Compound, Space group, Case, Method, Remark, Result
niobium molybdenum nitride NbMo₃N₄, C2/m, +1% isotropic strain within the (010) plane, r²SCAN, -, DOS within ~0.4 eV of EF 0.435 states/eV per atom
TaSiC2, P3m1, P3m1 order with 38% unlike pairs, RPBE, -, DOS within ~0.4 eV of EF 0.308 states/eV per atom
VGe2Sb, P3m1, at 2 GPa, optB88-vdW, -, DOS within ~0.4 eV of EF 0.659 states/eV per atom
SrLi₉Co₂ intermetallic, P6/mmm, -, LDA, -, DOS within ~0.4 eV of EF 0.821 states/eV per atom; spin polarization near EF -43.53 %; largest single-site spin moment (m_max) 1.138 μB
Sn4Si4C5Ge3, P3m1, -, r2SCAN+rVV10, -, DOS within ~0.4 eV of EF 0.135 states/eV per atom
lutetium cobalt ruthenium boride Lu₂CoRu₅B₄, Cmmm, "+2% biaxial strain in (010), no Poisson relaxation", GGA-PBE, -, DOS within ~0.4 eV of EF 0.679 states/eV per atom
GeSSe, P3m1, -, LDA, -, DOS within ~0.4 eV of EF 0.225 states/eV per atom
titanium molybdenum nitride Ti₃Mo₅N₈, Pmm2, "ε_[001] = -1.5%, uniaxial", revPBE, -, DOS within ~0.4 eV of EF 0.319 states/eV per atom
RuCoCu₄Al₆ intermetallic, P2/m, -, revPBE, -, DOS within ~0.4 eV of EF 0.432 states/eV per atom
HfTa2TiO8, Cmm2, -, r²SCAN, -, DOS within ~0.4 eV of EF 0.374 states/eV per atom; spin polarization near EF 47.58 %; largest single-site spin moment (m_max) 0.696 μB
CoNi₇SiGe₇, Cm, +2.25% isotropic strain within the (100) plane, GGA-PBEsol, "doubtful: the average over energy may be far from the value at the Fermi level itself, and can even change the other way", DOS within ~0.4 eV of EF 0.358 states/eV per atom
CaMnCo₁₀ intermetallic, P6/mmm, -, rev-vdW-DF2, -, DOS within ~0.4 eV of EF 1.334 states/eV per atom; spin polarization near EF -68.21 %; largest single-site spin moment (m_max) 3.767 μB
molybdenum niobium sulfide Mo₃NbS₈, Pmm2, -, LAK, -, DOS within ~0.4 eV of EF 0.222 states/eV per atom
Ti₂Ru₂AsP, P-6, cell parameters taken from Hf₂Ru₂AsP, r2SCAN+rVV10, -, DOS within ~0.4 eV of EF 0.625 states/eV per atom
simple cubic Sn, -, -, optB88-vdW, -, DOS within ~0.4 eV of EF 0.617 states/eV per atom; highest zone-center phonon frequency of the computed cell 114.7 1/cm
RuIr2NbO8, Cmm2, "+1.6% uniaxial strain along [001], other dimensions held", GGA-PBE, -, "DOS within ~0.4 eV of EF 0.428 states/eV per atom; spin polarization near EF -3.73 %; largest single-site spin moment (m_max) 0.422 μB; strain energy 3.603 meV/atom; σ (uniaxial, tension positive) 6.682 GPa"
HfFe₆Ga₆ intermetallic, Immm, +1.5% isotropic strain within the (001) plane, LDA, -, DOS within ~0.4 eV of EF 0.686 states/eV per atom; spin polarization near EF -27.50 %; largest single-site spin moment (m_max) 1.685 μB; strain energy 5.872 meV/atom; direction-averaged in-plane stress σip (positive for tension) 4.993 GPa
hafnium platinum selenide HfPtSe₄, P-3m1, cell parameters taken from TiPtSe₄, GGA-PBE, -, DOS within ~0.4 eV of EF 0.170 states/eV per atom
hexagonal Laves phase ScFe₂, P6₃/mmc, -, GGA-PBE, -, DOS within ~0.4 eV of EF 0.916 states/eV per atom; spin polarization near EF 3.41 %; largest single-site spin moment (m_max) 1.690 μB
vanadium titanium silicide VTi₃Si₈, Pmm2, cell parameters taken from HfTi₃Si₈, PBE+SOC, -, DOS within ~0.4 eV of EF 0.414 states/eV per atom
Ge₂Si₅C₅, Cm, at 12 gigapascals, revPBE+D3(BJ), "doubtful: the cells may differ in a second way, such as a distortion that only some of them made, so their differences needn't come from the stated change", DOS within ~0.4 eV of EF 0.256 states/eV per atom
WMoAl10, P312, -, PW91, -, DOS within ~0.4 eV of EF 0.181 states/eV per atom
1T'-TaTe₂, -, -, optB88-vdW, -, DOS within ~0.4 eV of EF 0.451 states/eV per atom
hafnium zirconium niobium nitride HfZr₃Nb₂N₆, P3m1, -, GGA-PBE, -, DOS within ~0.4 eV of EF 0.368 states/eV per atom
Ga₇CCl₁₂, R-3, -, vdW-DF-cx, -, DOS within ~0.4 eV of EF 0.155 states/eV per atom
LiNiP₂O₇, C2, -0.8% isotropic strain within the (100) plane, GGA-PBEsol, -, DOS within ~0.4 eV of EF 0.241 states/eV per atom; spin polarization near EF 43.04 %; largest single-site spin moment (m_max) 0.813 μB; strain energy 0.855 meV/atom; direction-averaged in-plane stress σip (positive for tension) -1.838 GPa
zirconium titanium nitride ZrTi₃N₄, Imma, -, PW91, -, DOS within ~0.4 eV of EF 0.423 states/eV per atom
Nb2WMoSe8, Pmm2, -, GFN1-xTB (tight binding), -, DOS within ~0.4 eV of EF 0.555 states/eV per atom
Pd₂Se₃S, P2₁, "+1% [010] uniaxial strain, lateral dimensions fixed", rev-vdW-DF2, doubtful, DOS within ~0.4 eV of EF 0.231 states/eV per atom
Cu₁₂AlZnBi₂ intermetallic, P-6m2, "ε_[11-20] = -0.8%, uniaxial", r²SCAN, -, DOS within ~0.4 eV of EF 0.301 states/eV per atom
Cs2LuTa2O8, P4/mmm, -, r²SCAN, doubtful, DOS within ~0.4 eV of EF 0.381 states/eV per atom
AgAl5Cu, P-6m2, -, GGA-PBEsol, -, DOS within ~0.4 eV of EF 0.329 states/eV per atom